First-principles data

F-Si(NH)-O-Si-CN dimer configuration
functional: VASP (PBE, half hole)
shift of the nitrogen 1s core level: -0.90 eV
left-atom Si 2p core level shift: 1.82 eV
Si 2p XPS shift of the right-hand atom: 1.47 eV

NC–Si–Si–H dimers
functional: VASP (PBE, half hole)
shift of the nitrogen 1s core level: -0.98 eV
left-atom Si 2p core level shift: 0.62 eV
Si 2p XPS shift of the right-hand atom: 0.23 eV

H2N–Si(NH)–O–Si–H dimers at −1% strain
functional: VASP (PBE, half hole)
shift of the nitrogen 1s core level: 0.46 eV
left-atom Si 2p core level shift: 1.75 eV
Si 2p XPS shift of the right-hand atom: 1.31 eV

H-Si(NH)-O-Si-CH₃ dimer configuration
functional: VASP (PBE, initial state)
shift of the nitrogen 1s core level: -0.24 eV
Si 2p XPS shift of the right-hand atom: 0.51 eV

H₂N–Si(O)–O–Si–OH surface dimer at −1% strain
functional: Quantum ESPRESSO (PBE, equivalent core)
shift of the nitrogen 1s core level: 0.61 eV
left-atom Si 2p core level shift: 2.15 eV

H2N–Si–Si–Cl dimers at +1.5% strain
functional: Quantum ESPRESSO (PBE, equivalent core)
shift of the nitrogen 1s core level: -0.22 eV

F-Si-CH₂-Si(O)-NH₂ dimer structure at a strain of −1%
functional: VASP (PBE, half hole)
shift of the nitrogen 1s core level: 0.17 eV
Si 2p XPS shift of the right-hand atom: 1.31 eV

H-Si-O-Si(NH)-OCH₃ dimer structure at an applied strain of −1%
functional: VASP (PBE, half hole)
shift of the nitrogen 1s core level: -1.22 eV
Si 2p XPS shift of the right-hand atom: 1.81 eV

F–Si–CH2–Si(NH)–F dimers at −1% strain
functional: VASP (PBE, half hole)
shift of the nitrogen 1s core level: -0.89 eV
left-atom Si 2p core level shift: 1.41 eV

H–Si(NH)–S–Si–Cl dimer (ε = +0.5%)
functional: VASP (PBE, half hole)
shift of the nitrogen 1s core level: -1.56 eV
left-atom Si 2p core level shift: 0.67 eV

NC–Si(μ-NH)Si–F surface dimer (strain ε = +1.5%)
functional: VASP (PBE, half hole)
shift of the nitrogen 1s core level: -0.88 eV
Si 2p XPS shift of the right-hand atom: 1.52 eV

H2N–Si–CH2–Si(O)(O)–NH2 dimers at −1% strain
functional: VASP (PBE, half hole)
shift of the nitrogen 1s core level: 0.08 eV
Si 2p XPS shift of the right-hand atom: 3.09 eV